Simulation summary

compound, space group, system, method, remark, surface energy [J/m^2]
rhombohedral Al2Ga3N3P2(11-20) surface, "R3m, #160", 6.8 Å thick film, hybrid DFT (HSE06), doubtful: it includes the strain energy of another functional's geometry, 0.60
tetragonal RhTi2(001) surface, "I4/mmm, #139", 9.7 Å thick film, PET-OMat-S (machine-learned potential), -, 2.34
tetragonal LaNaO4Ti(100) surface, "P4/nmm, #129", 9.4 Å thick film, MACE-MPA-0 (machine-learned potential), -, 0.84
antifluorite rubidium(I) oxide(110) surface, "Fm-3m, #225", 4.7 Å thick film, DFT-PBEsol, -, 0.21
tetragonal Sn2Ta(101) surface, "I4/mcm, #140", 10.8 Å thick film, optB88-vdW, doubtful: it includes the strain energy of another functional's geometry, 1.03
tetragonal Ga4ScTi2(101) surface, "I4/mmm, #139", 12.5 Å thick film, BEEF-vdW, doubtful: it includes the strain energy of another functional's geometry, 1.41
Sc4N2Se3, C2/m, "(010) surface, 5.5 Å film", DFT (r2SCAN), -, 1.25
ThCr2Si2-type Fe2Ge2Tb(100) surface, -, 5.9 Å thick film, DFT-PBEsol, -, 2.01
tetragonal AlIn2N3(100) surface, "I-4m2, #119", 10.1 Å thick film, hybrid DFT (HSE06), -, 1.66
BaNiSi, Cmce, "(001) surface, 15.0 Å film", DFT-PBEsol, -, 1.26
orthorhombic HfSeTi2(110) surface, "Cmcm, #63", 9.9 Å thick film, DFT-PBEsol, -, 2.13
hexagonal PtSiZr(10-10) surface, "P63mc, #186", 10.9 Å thick film, DFT (r2SCAN), "doubtful: the cells may differ in a second way, such as a distortion that only some of them made, so their differences needn't come from the stated change", 1.97
monoclinic Cs2HPbSb(010) surface, "P21/m, #11", 9.3 Å thick film, PET-MAD-S 1.6 (machine-learned potential), -, 0.32
monoclinic Cd2Cs2Po2S(010) surface, "C2/m, #12", 9.4 Å thick film, BLYP, doubtful: it includes the strain energy of another functional's geometry, 0.20
orthorhombic CrS3Th(001) surface, "Pnma, #62", 5.8 Å thick film, rVV10+SOC, not the ground state; doubtful: it includes the strain energy of another functional's geometry, 0.73
tetragonal PrRh2Si2(100) surface, "I4/mmm, #139", 4.0 Å thick film, PBEsol+U, doubtful: it includes the strain energy of another functional's geometry, 1.97
monoclinic Ca2Cu2Ga(100) surface, "C2/c, #15", 13.7 Å thick film, PET-MAD-S 1.6 (machine-learned potential), -, 0.79
orthorhombic ordered In0.75Ga0.25P0.75Sb0.25(010) surface, "Amm2, #38", 16.7 Å thick film, PET-OMat-S (machine-learned potential), -, 0.60
fluorite-type nickel disilicide(311) surface, -, 14.6 Å thick film, DFT-PBEsol, -, 1.51
rhombohedral barium metastannate(11-20) surface, "R-3, #148", 11.4 Å thick film, SevenNet-l3i5+D3(BJ) (machine-learned potential), -, 0.81
Mg3YZn3, P63/m, "(0001) surface, 4.5 Å film", DFT (r2SCAN), -, 0.93
trigonal nickel monoaluminide(11-20) surface, "P3m1, #156", 4.1 Å thick film, EAM (force field), -, 1.70
tetragonal CrMn2Ni(110) surface, "P4/mmm, #123", 4.1 Å thick film, DFT-PBEsol, doubtful, 2.36
monoclinic AuBaBiSe3(001) surface, "P21/m, #11", 9.1 Å thick film, hybrid DFT (HSE06), doubtful: it includes the strain energy of another functional's geometry, 0.24
tetragonal In2TaTi3(110) surface, "P4/mmm, #123", 4.6 Å thick film, hybrid DFT (HSE06), doubtful: it includes the strain energy of another functional's geometry, 1.79
hexagonal Mg6Sr2Zn3(10-10) surface, "P-62m, #189", 22.1 Å thick film, DFT (r2SCAN), -, 0.68
trigonal CsKNaP(10-10) surface, "P-3m1, #164", 13.5 Å thick film, DFT (r2SCAN), -, 0.43
orthorhombic Mo3Nb2Ti(010) surface, "Amm2, #38", 9.1 Å thick film, hybrid DFT (HSE06), doubtful: it includes the strain energy of another functional's geometry, 2.61
orthorhombic CuGdO3(100) surface, "Pnma, #62", 6.2 Å thick film, DFT-PBEsol, -, 1.02
Cu2GeS2Se, Imm2, "(010) surface, 5.6 Å film", GAM, doubtful: it includes the strain energy of another functional's geometry, 0.27
tetragonal CoSn4(100) surface, "P4/nbm, #125", 6.2 Å thick film, r2SCAN+rVV10, doubtful: it includes the strain energy of another functional's geometry, 0.53
hexagonal InPd2Sr(10-10) surface, "P63/mmc, #194", 7.9 Å thick film, DFT-PBEsol, -, 1.16